Calculated properties

formula; method; remark; result
Cmcm LaRh(010) on I4/mmm BaO2(001); r²SCAN+rVV10 with HSE06 band edges; this method failed a lab check: a barrier's change between two metals on one substrate; "φBn 0.436 eV; φBp 3.42 eV"
monolayer MoTe₂/TaN(110); r²SCAN+rVV10; -; "Wad (unrelaxed) 1.45 J/m2; interlayer spacing at the contact 2.79 Å; work function Φ of the contact 4.40 eV; ΔE_vac on adding the sheet -0.316 eV"
ZrSi₂(010) deposited on FeP₂(010), fit 3; r²SCAN+rVV10 with HSE06 band edges; this method failed a lab check: a barrier's change between two metals on one substrate; "φBn 0.381 eV; φBp 1.23 eV"
CaZrO₃(100)/MgAs₄(100) junction; r²SCAN+rVV10; -; "work of separation 0.762 J/m2; shortest distance across the interface 2.03 Å; dipole-induced potential shift at the interface -0.469 eV"
R-3m Pt2Te3(0001) on Fm-3m Co(110); r²SCAN+rVV10; -; "work of separation 1.69 J/m2; shortest distance across the interface 2.54 Å; work function difference (film minus the substrate) 0.0922 eV"
R-3m Bi(0001) on Fddd Sc2Se3(001); r²SCAN+rVV10; -; "shortest distance across the interface 3.25 Å; dipole-induced potential shift at the interface -0.350 eV"
monolayer α-In2Se3 (tetrahedral In down) on ZrSiSe; r²SCAN+rVV10; -; "Wad (unrelaxed) 0.283 J/m2; interlayer spacing at the contact 3.29 Å; work function Φ of the contact 4.86 eV; ΔE_vac on adding the sheet 1.33 eV"
CoF₂(101)/BaNiO₃(101̄0); r²SCAN+rVV10 with HSE06 band edges; -; "valence band offset ΔEv (positive if lower in the substrate) -0.0962 eV; conduction band offset ΔEc (positive if lower in the substrate) 1.67 eV"